First-principles data

ωB97X-D3(BJ) gives the transition state of the gas-phase protolysis WH2Cp2 + CH3SH → WH(CH3S)Cp2 + H2 (singlet-state reaction) an imag. freq. (abs. value) of 770 cm-1, a tungsten–hydrogen interatomic distance for the additional bond joining the reactants of 2.21 Å, a bond order (Mayer) of the additional W···H bonding interaction between the reactants of 0.19 and a q_Hirshfeld (first reactant fragment) of 0.50 e. ωB97X-D3(BJ) gives the transition state of the gas-phase ligand exchange Si(CH3)3(N(CH3)2) + GeH4 → SiH(CH3)3 + GeH3N(CH3)2 (singlet-state reaction) an imag. freq. (abs. value) of 134 cm-1, a silicon–germanium interatomic distance for the additional bond joining the reactants of 2.97 Å, a bond order (Mayer) of the additional Si···Ge bonding interaction between the reactants of 0.13 and a q_Hirshfeld (first reactant fragment) of 0.04 e. ωB97X-D3(BJ) predicts that the transition state of the gas-phase protolysis Rh(C2H4)2Cp + CH3CH2OH → Rh(CH3CH2O)(C2H4)2 + CpH (singlet-state reaction) has an imag. freq. (abs. value) of 599 cm-1 and a q_Hirshfeld (first reactant fragment) of 0.14 e. B3LYP-D4/C-PCM predicts that the second transition state in the aqueous cleavage of the In-O bond of In(OH)2(H2O)-OSn(OH)3 (a cluster model of an oxide of In, Ga, Zn or Sn, such as IGZO or ITO) by HCl (3 further explicit waters, etchant at 1 mol/L, its parts already together, a path on which the metal first binds the new group; at this point: In-O breaks) has an unsigned wavenumber of the imaginary mode of 59 cm-1. ωB97X-D3(BJ) gives the transition structure for forming Al(C₂H₄)(C₂H₅)₂ and NH₃ from Al(C₂H₅)₃ and NH₂ by gas-phase abstraction (doublet-state reaction) an imag. freq. (abs. value) of 1096 cm-1, an aluminum–nitrogen interatomic distance for the additional bond joining the reactants of 1.92 Å, a bond order (Mayer) of the additional Al···N bonding interaction between the reactants of 0.79, a q_Hirshfeld (first reactant fragment) of 0.07 e and a net unpaired spin population on the atoms from the first reactant of 0.88. ωB97X-D3(BJ) predicts that the transition state for conversion of Ti(CH₃O)₃Cl and CH₃OH into Ti(CH₃O)₄ and HCl by homogeneous vapor-phase protonolysis (singlet-state reaction) has an imag. freq. (abs. value) of 385 cm-1 and a q_Hirshfeld (first reactant fragment) of -0.07 e. ωB97X-D3(BJ) predicts that the transition state of the gas-phase ligand exchange Sn(CH3)4 + Si(CH3)3(N(CH3)2) → Sn(N(CH3)2)(CH3)3 + Si(CH3)4 (singlet-state reaction) has an imag. freq. (abs. value) of 195 cm-1 and a q_Hirshfeld (first reactant fragment) of -0.05 e. ωB97X-D3(BJ) predicts that the gas-phase ligand-exchange TS for Mo(CH₂CHCH₂)₄ + SiH₂Cl₂ → Mo(CH₂CHCH₂)₃Cl + SiH₂ClCH₂CHCH₂ (singlet-state reaction) has an imag. freq. (abs. value) of 47 cm-1 and a q_Hirshfeld (first reactant fragment) of 0.56 e. B3LYP-D4/C-PCM gives the second transition state in the aqueous cleavage of the Sn-O bond of Sn(OH)3-OGa(OH)2(H2O) (a cluster model of an oxide of In, Ga, Zn or Sn, such as IGZO or ITO) by HF with H3O⁺ (3 further explicit waters, etchant at 1 mol/L, its parts already together, a path on which the metal first binds the new group; at this point: 2 H transfers) an unsigned wavenumber of the imaginary mode of 518 cm-1. ωB97X-D3(BJ) gives the gas-phase protonolysis TS for RuF₅ + (CH₃)₂NNH₂ → Ru(CH₃N(CH₃)NH)F₄ + HF (doublet-state reaction) an imag. freq. (abs. value) of 822 cm-1, a q_Hirshfeld (first reactant fragment) of -0.64 e and a net unpaired spin population on the atoms from the first reactant of 1.10. ωB97X-D3(BJ) predicts that the transition state of the gas-phase protolysis TiCpCl3 + HCl → TiCl4 + CpH (singlet-state reaction) has an imag. freq. (abs. value) of 926 cm-1 and a q_Hirshfeld (first reactant fragment) of -0.03 e.